crystal	space group	case	functional	remark	result
wurtzite GaN with Ca on 16.7% of the cation sites and Zr on 16.7% of the cation sites	-	(0001) film at -2% biaxial strain, one quasi-random Ga32Ca8Zr8N48 cell, single domain	GGA-PBEsol	the same calculation in r2SCAN+rVV10 missed its lab check	piezoelectric constant d33,f of a clamped film (along its normal) 3.63 pm/V
initially bare CoSi2(111), ending in a Si-Co-Si trilayer, after adsorbing 16.4 O per nm²	-	removal of one surface atom as CoO(g), 1.10 nm² cell	rev-vdW-DF2//r2SCAN+rVV10	not checked against measurements; a rebuilt layer, which a real surface needn't reach; an upper bound; r2SCAN+rVV10's magnetism here may be an artefact; the slab may be too thin	removal energy (at the easiest site found, with any ligands taken from the surface) 8.54 eV
CCCC(CF$_2$)O* → CCCC(CF)O* + F* step on the (001) face of Al/Cu-terminated η2-CuAl, indexed with b < c < a	-	-	rev-vdW-DF2	the saddle has no imaginary mode on a rigid slab; the saddle is mainly another motion than the bond's breaking	C-F distance in the transition state (breaking bond) 1.42 Å; net Bader charge on the adsorbate in the transition state -2.74 e; zero-point correction to the forward barrier -0.01 eV
fluorinated α-Al$_2$O$_3$(0001) slab, 5.1 F nm⁻² terminal and 5.1 F nm⁻² bridging	-	recoil ejection of Al from the surface, kick along the outward normal to the Al atom, which has 5 Al-O and 1 Al-F bonds to the surface and lies 3.24 Å below the highest atom, 1.37 nm² cell at 0 K, one trajectory after a recoil of 24.94 eV	r2SCAN molecular dynamics	-	force pulling the Al back (at 33.89 fs) 3.89 eV/Å; force pulling the Al back (at 39.78 fs) 1.68 eV/Å; force pulling the Al back (at 47.28 fs) 0.94 eV/Å; force pulling the Al back (at 55.07 fs) 0.96 eV/Å; force pulling the Al back (at 61.79 fs) 0.82 eV/Å; force pulling the Al back (at 70.11 fs) 0.58 eV/Å
(101)-oriented alpha-cristobalite SiO$_2$ with 4.9 Q3 Si-OH surface sites per nm²	-	band of the antisymmetric C-H stretch of CH3 bonded to Si (6 modes per cell) at the reacting site before the step O-SiMe3* + InMe3 → O-InMe2* + SiMe4 (earlier: SiMe3(NMe2) binds at O-H and loses NMe2 as HNMe2), 1.6 nm² cell	GGA-PBEsol	not checked against measurements; rough, from few k-points	infrared intensity (per cell, summed over both in-plane directions) 15 km/mol
wurtzite AlN	P63mc	Li on Al's site next to Y on Al's site, charge -1, spin 1/2, about Cs symmetry, nucleus: N with 3 Al at 1.82 to 1.84 Å and 1 Li at 1.95 Å, 3.08 Å from the atom with the most spin, mean of 2 alike	PBEsol on HSE06 geometries	-	isotropic ¹⁴N hyperfine coupling a 5.46 MHz; axial ¹⁴N hyperfine coupling b (A∥ = a + 2b) 5.39 MHz; net spin on the atom (in its Voronoi cell) 0.112 electrons
amorphous InGaZnO4 (cooled at 3 K/ps)	-	O vacancy holding one H (charge 0; as H on metal; the missing O was bonded to 3 Ga; nearest metals Ga at 1.7 Å, Ga at 1.9 Å, Ga at 2.2 Å, Ga at 3.0 Å and Zn at 3.4 Å)	HSE	not checked against measurements; a learned potential made the glass	energy relative to the mean of the two neighbouring charge states (positive if this form is never stable) 1.47 eV
OOH adsorbate on Ir(111) precovered with ethylcyclopentadienyl at an areal density of 1.9 nm⁻²	-	1.61 nm² cell	rev-vdW-DF2	this method missed its lab check on clean surfaces; an adsorbed state may be short-lived	formation energy (against H2O(g) and H2(g)) 3.01 eV
aqueous oxidation of the Si-Si bond of SiH-Si at a corner of a ten-atom cage cut from silicon and capped with H, as on a (111) face (a cluster model of silicon) by H2SO5	-	3 further explicit waters, etchant at 1 mol/L, its parts already together, one-step oxidation	LC-ωPBE-D3(BJ)/SMD//B3LYP-D4	this method missed its lab check; the change with temperature is unreliable	log10 of the Eyring rate per bond in s⁻¹ (80 °C, 1 mol/L of preassociated etchant) -12.3; log10 of the Eyring rate per bond in s⁻¹ (130 °C, 1 mol/L of preassociated etchant) -10.4
amorphous In-Ga oxide (In:Ga = 1:5)	-	O atom (neighbours Ga at 1.93 Å (which has 6 O), In at 2.04 Å (6 O), In at 2.13 Å (5 O)), defect-free, quenched sample 7, 1 eV broadening, energy scale calibrated to ZnO's measured peak	LAK with a full core hole on r2SCAN geometries	such values missed their lab check; a learned potential made the glass	onset of the O K-edge absorption (where the cross-section reaches 0.25 Mb) 531.17 eV; centroid of the O K-edge absorption (over 528 to 548 eV) 538.65 eV; peak energy of the O K-edge absorption (1st of 4 peaks) 532.6 eV; peak energy of the O K-edge absorption (2nd of 4 peaks) 535.5 eV; peak energy of the O K-edge absorption (3rd of 4 peaks) 539.6 eV; peak energy of the O K-edge absorption (4th of 4 peaks) 545.5 eV
4H-SiC(0001), with one OH on each top Si atom	-	ordered monolayer of the silanetriol C10H7F17O3Si (O-H* + R-Si(OH)3 → O-Si(OH)2R* + H2O, R = 1H,1H,2H,2H-perfluorodecyl), 3.05 molecules per nm², 1 per cell	rev-vdW-DF2	on the hexagonally stacked one of this polytype's two terraces; the silanes aren't cross-linked; the reference surface relaxed to a lower form	number of gauche bonds in the tails 0 per cell; mean number of bonds to the surface 1 per molecule; bond length from the molecule's Si to the surface's O 1.64 Å
Al$_2$Cu	#140	isolated 0.8 nm thick (100) slab, 8 atomic layers, both faces Al-terminated and cut 1.09 Å above the next Al layer, with 3.5 Cl atoms/nm² adsorbed in an ordered layer on the top face	r²SCAN	-	height of Cl above the film's highest atom 2.07 Å; shortest distance from adsorbed Cl to Al 2.12 Å
vapour-phase ligand metathesis SiH$_2$(OCH$_3$)$_2$ + SiH$_4$ → 2 SiH$_3$OCH$_3$	-	-	ωB97X-D3(BJ)	-	Si-O distance (reacting bond in the first reactant) 1.64 Å; Si-O Mayer bond order (reacting bond in the first reactant) 1.16; Hirshfeld charge on the Si in the first reactant 0.44 e; Si-H distance (reacting bond in the second reactant) 1.48 Å; Si-H Mayer bond order (reacting bond in the second reactant) 0.96; Hirshfeld charge on the Si in the second reactant 0.29 e
monoclinic HfO$_2$	#14	aluminum-niobium pair (Al$_{\mathrm{Hf}}$–Nb$_{\mathrm{Hf}}$), charge -1, spin 1/2, about C1 symmetry, nucleus: Nb with 7 O at 2.02 to 2.25 Å, part of the defect and with the most spin	PBEsol on HSE06 geometries	transition-metal guests' couplings missed their lab check; the orbital term is left out, and may be large	axial ⁹³Nb hyperfine coupling b (A∥ = a + 2b) 94.3 MHz
[Pb(C$_{10}$H$_{12}$N$_2$O$_8$)]²⁻ anion in water	-	roughly trigonal prismatic, singlet, ligand bound by 2 amine N and 4 carboxyl O; ligand, in any protonation state: ethylenediaminetetraacetate	ωB97M-V/SMD//B3LYP-D4 with no outer waters	-	lowest Wiberg bond order from Pb to the ligand's carboxyl O 0.18; highest Wiberg bond order from Pb to the ligand's carboxyl O 0.24; Wiberg bond order from Pb to the ligand's amine N 0.26
an extra Ge atom in hydrogenated amorphous silicon carbide (SiC:H) with 42% H	-	charge 0, mean over cells' lowest sites	r2SCAN+rVV10 on r2SCAN geometries	not checked against measurements; the glass is a bond-switching model	solution energy (against bulk Ge) 0.92 eV; solution energy (against a free Ge atom) -3.14 eV
gaseous InMePh	-	name: methyl(phenyl)indium	binary-encounter-Bethe (BEB) theory on G0W0 levels//ωB97X-D3(BJ)	not checked against measurements	total electron-impact ionization cross section at 50 eV 21.7 Å²; total electron-impact ionization cross section at 70 eV 22.6 Å²; total electron-impact ionization cross section at 100 eV 21.8 Å²; total electron-impact ionization cross section at 200 eV 17.2 Å²; total electron-impact ionization cross section at 500 eV 10.2 Å²; total electron-impact ionization cross section at 1000 eV 6.18 Å²
rearranged form of bare β-Si3N4(0001)	-	one impact of a neutral 50 eV Ar atom, incident along the normal, aimed at a point 0.1 Å from the highest atom, which is N, on a line that passes 0.10 Å from N at the top and 1.47 Å from Si 0.6 Å below the top, slab at 0 K, depths below the host's highest atom, negative above it	r2SCAN molecular dynamics	one trajectory, not a mean	kinetic energy of the slab (at 39 fs) 27.81 eV; kinetic energy of the slab (at 92.3 fs) 9.19 eV; kinetic energy of the slab (at 137 fs) 10.89 eV; kinetic energy of the slab (at 185.2 fs) 8.33 eV; kinetic energy of the slab (at 216.2 fs) 6.32 eV; kinetic energy of the slab (at 257.7 fs) 5.77 eV
free-standing (111) slab of polar orthorhombic (Pca21) ZrO$_2$ with 5 cation layers	-	polar axis c, with 4 H2O taken up on each face per 46 Å² cell	r2SCAN+rVV10	not checked against measurements; some molecules are loosely bound and turn easily; sensitive to the arrangement of H; the k-mesh can miss a band edge	ionisation energy (polarization's negative face) 5.78 eV; electron affinity (polarization's negative face) 2.51 eV
aqueous cleavage of the Si-Ge bond of SiH-Ge at a corner of a ten-atom cage cut from silicon and capped with H, as on a (111) face, with Si elsewhere (a cluster model of SiGe) by water	-	3 further explicit waters, in pure water, an alternative to the lowest path found, direct path with no adduct	r2SCAN-D4/SMD//B3LYP-D4	this method missed its lab check; rough, as a constrained structure stands in for a saddle; ωB97M-V's barriers for Ge and SiGe are far above those from measured etch rates	Gibbs energy barrier at 25 °C (largest rise from the reactants or any minimum reached first) 126.8 kJ/mol
pristine (110) surface of rutile SnO$_2$	-	ordered monolayer of the phosphonic acid C11H25O4P (R-PO(OH)2 → RPO3H* + H*, R = 11-hydroxyundecyl, H* on a surface anion)	rev-vdW-DF2	not checked against measurements; sensitive to the slab's thickness; a small difference, which magnifies errors; at one density or more, a proton has passed between the heads, so the equation gives their average form; at one density or more, protons moved, so the layer isn't quite the equation's product	reaction energy per added molecule (on going from 2.33 to 3.11 per nm², negative if favourable) -3.0 eV
wurtzite GaN	P63mc	F on N's site next to Mn on Ga's site, charge +1, spin 5/2, about Cs symmetry, nucleus: Ga with 4 N at 1.90 to 1.96 Å, 3.24 Å from the atom with the most spin	PBEsol on HSE06 geometries	-	quadrupole coupling eQVzz/h of ⁶⁹Ga -11.3 MHz; net spin on the atom (in its Voronoi cell) 0.014 electrons
ordered Hf$_{0.5}$Zr$_{0.5}$O$_2$	#7	substitutional aluminum impurity at the hafnium site (Al$_{\mathrm{Hf}}$), net spin 1 μB at charge 0 and 0 μB at charge -1	DD-r2SCAN	the same atoms are lower as another defect; the carrier changes its orbital on the way; the host also self-traps holes; from an extrapolated curve; such barriers missed their lab check, and real ones can be far lower	classical capture barrier from the configuration-coordinate curves (hole capture at charge -1) 0.00 eV
Ni2Al3	P-3m1	Os on Ni's site	optB86b-vdW on r2SCAN geometries	not checked against measurements	solution energy (against bulk Os and bulk Ni) 1.05 eV
Ag at the Ir/SiO$_2$ coincidence phase boundary, (111) plane of Ir against the O-terminated (0001) plane of α-quartz SiO$_2$	-	one solute atom per 0.83 nm², matched at 13:4 surface cells, rotated by 13.9°, SiO2 strained by -0.4% and -0.4%	r²SCAN	not checked against measurements; an idealized interface, with no sites tried inside the SiO2; the partner has distorted	segregation energy from a substitutional site in bulk Ir (negative if bound) (most stable site) -1.73 eV
F on N's site with added H near the interface of Al2O3 on GaN(0001)	-	6.2 Å into the GaN from interface 1, the Ga face, (0001), of GaN against Al2O3	HSE	one site in one model; not checked against measurements	passivation reaction energy (negative if exothermic) exchanging atoms with H2 molecules (Fermi level at mid-gap of GaN) 0.89 eV
Si$_2$ON$_2$	#36	substitutional carbon impurity at the silicon site (C$_{\mathrm{Si}}$)	HSE	this charge state isn't settled	distance from the C atom to its nearest neighbour, N (charge -4) 1.50 Å; displacement of the C atom from the lattice site (charge -4) 1.33 Å
CdF2(111)	-	reaction Cd* + 2 F* + C2H6(g) → Cd vacancy + CdF(C2H5)(g) + HF(g) at a top Cd atom (originally bonded to 7 F), 1.50 nm² cell	r2SCAN+rVV10	this method missed its lab check on which materials etch	overall reaction energy per atom removed 5.33 eV
Nb atom occupying an Ta site in amorphous Ru$_{37}$Ta$_{37}$N$_{26}$	-	mean over sites	r²SCAN	a learned potential made the glass	Bader charge of Nb 1.58 e; Bader volume of Nb 12.8 Å³; magnetic moment of Nb 0 μB; distance from Nb to its nearest atom 2.08 Å
surface reaction RuCl4(ads) + H(ads) → RuCl3(ads) + HCl(ads) on Ru(0001) bearing 11.8 preadsorbed H per nm²	-	1.02 nm² cell	RPBE//rev-vdW-DF2	the barrier may be too high, as the path starts above the reactants' lowest state; the barrier may be too low, as DFT didn't follow the whole path; DFT didn't follow the whole path	activation barrier from the separately adsorbed reactants 1.90 eV
amorphous Ga2O3	-	O atom (bonded to 3 Ga; 2.79 Å from the defect) at interstitial H (charge -1; as a hydroxyl; nearest metals Ga at 2.4 Å, Ga at 2.6 Å, Ga at 2.8 Å, Ga at 2.8 Å and Ga at 2.9 Å)	r²SCAN	not checked against measurements; a learned potential made the glass; metals trap two of the electrons; without the cell's charged background, about 0.2 eV higher per unit of positive charge; with the core hole its sign may differ	initial-state O 1s binding-energy shift (relative to its element's mean in the defect-free film) -0.01 eV; initial-state O 1s binding-energy shift (relative to the same atom without the defect) 0.02 eV
In–O bond cleavage in InCl$_2$(H$_2$O)-OIn(OH)$_2$(H$_2$O) (a cluster model of In$_2$O$_3$) by H$_3$PO$_4$ in aqueous solution	-	3 further explicit waters, etchant at 1 mol/L, a path on which the metal first binds the new group	r2SCAN-D4/SMD//B3LYP-D4	this method missed its lab check; in ωB97M-V/SMD it lies below a neighboring minimum, so is no barrier from that side; includes the metal's uptake of water; the metal may hold too few waters; forms with a further bridge, which can be much lower, were left out	Gibbs energy of the first transition state relative to the separated reactants (In-O forms and H transfer, 25 °C) -85.5 kJ/mol